{"compound": "Mg4Au5In", "space_group": "P4/mmm", "method": "DFT (r2SCAN)", "nearest neighbours (Mg–Au) [Å]": 2.80, "nearest neighbours (Au–In) [Å]": 3.00}
{"compound": "Ag5Hg4P8Cl5", "space_group": "C2/m", "method": "DFT (r2SCAN)", "nearest neighbours (P–P) [Å]": 2.19, "nearest neighbours (Ag–P) [Å]": 2.41, "nearest neighbours (Hg–P) [Å]": 2.44, "nearest neighbours (Ag–Cl) [Å]": 2.70, "nearest neighbours (Hg–Cl) [Å]": 2.90}
{"compound": "BaRh3Si6", "space_group": "Cmcm", "method": "DFT (r2SCAN)", "nearest neighbours (Rh–Si) [Å]": 2.24, "nearest neighbours (Si–Si) [Å]": 2.42, "nearest neighbours (Ba–Si) [Å]": 3.20}
{"compound": "NaAm(CO3)2", "space_group": "Pmc21", "method": "DFT (r2SCAN)", "nearest neighbours (C–O) [Å]": 1.28, "nearest neighbours (Na–O) [Å]": 2.30, "nearest neighbours (Am–O) [Å]": 2.46}
{"compound": "BaPd8P4", "space_group": "I4/m", "method": "DFT (r2SCAN)", "nearest neighbours (Pd–P) [Å]": 2.26, "nearest neighbours (Ba–P) [Å]": 3.56}
{"compound": "BaMnPuO6", "space_group": "P-31c", "method": "DFT (r2SCAN)", "nearest neighbours (Mn–O) [Å]": 1.91, "nearest neighbours (Pu–O) [Å]": 2.06, "nearest neighbours (Ba–O) [Å]": 2.69}
{"compound": "quaternary Heusler MnCoNiAl", "method": "DFT (r2SCAN)", "nearest neighbours (Co–Al) [Å]": 2.48, "nearest neighbours (Mn–Co) [Å]": 2.48, "nearest neighbours (Mn–Ni) [Å]": 2.48}
{"compound": "MnNi4In", "space_group": "F-43m", "method": "DFT (r2SCAN)", "nearest neighbours (Ni–Ni) [Å]": 2.38, "nearest neighbours (Mn–Ni) [Å]": 2.79, "nearest neighbours (Ni–In) [Å]": 2.79}
{"compound": "Cs3NiCl5", "space_group": "C2/m", "method": "r2SCAN+U+rVV10", "nearest neighbours (Ni–Cl) [Å]": 2.25, "nearest neighbours (Cs–Cl) [Å]": 3.39}
{"compound": "Eu4Cl9", "space_group": "C2/c", "method": "r2SCAN+rVV10", "nearest neighbours (Eu–Cl) [Å]": 2.82}
{"compound": "La2GeS", "space_group": "I4_1/amd", "method": "r2SCAN+rVV10", "nearest neighbours (La–Ge) [Å]": 3.03, "nearest neighbours (La–S) [Å]": 3.03}
{"compound": "CaSbF5", "space_group": "P2_1/c", "method": "DFT (r2SCAN)", "nearest neighbours (Sb–F) [Å]": 1.99, "nearest neighbours (Ca–F) [Å]": 2.26}